compound & space group & case & theory & first-shell Br bond distance (max.) [Å] & average transverse strain [%] \\
\hline
BrIn$_{2}$P & Pmn2$_{1}$ & +3% uniaxial strain parallel to [100] & PBE+D3(BJ) & 2.775 & -0.919 \\